DFT results

formula  case  theory  remark  ¹⁷O C_Q [MHz]
underdense amorphous InGaZnO₄ of density 5.24 g/cm³  O atom (bonded to 2 In and 1 Zn; to 2 In and 2 Zn without the defect; 3.02 Å from the defect) at an O vacancy holding two H (charge 0; as two H on metals; the missing O was bonded to 2 Ga and 2 Zn; nearest metals Ga at 1.8 Å, Zn at 2.1 Å, Ga at 2.7 Å, Zn at 2.7 Å and Zn at 3.6 Å)  HSE06 on r²SCAN geometries  such values missed their lab check; a learned potential made the glass; includes a lasting rearrangement of the glass  6.41